First-principles data

Calculations on a (0001)-oriented Sr2Mg2Ga15 surface (space group R-3m, no. 166) with r2SCAN yield a surface energy γ of 0.50 J/m^2. With r2SCAN, we obtain for the (0 2 3) surface plane of CIPS (copper indium thiophosphate) (remark: may be polar) a surface energy γ of 0.29 J/m^2. Calculations on a (0 1 2)-oriented KInSb4 surface (space group Pnma, no. 62) with r2SCAN+rVV10 yield a surface energy γ of 0.57 J/m^2. Calculations on a (10-14)-oriented Li4CdO3 surface (space group R-3m, no. 166) with r2SCAN yield a surface energy γ of 0.67 J/m^2. With r2SCAN, we obtain for a (1 1 0)-oriented Ag2CdSnSeS3 surface (space group Pc, no. 7) a surface energy γ of 0.28 J/m^2. With r2SCAN+rVV10, we obtain for the (001) surface of Mg2HgCdSe4 (space group P-4m2) a surface energy γ of 0.25 J/m^2. With r2SCAN, we obtain for a (1 0 0)-oriented Hg4CdSe5 surface (space group I-4m2, no. 119) a surface energy γ of 0.23 J/m^2. Calculations on a (1 1 4)-oriented V5SiC2 surface (space group I4/mcm, no. 140) with r2SCAN yield a surface energy γ of 3.01 J/m^2.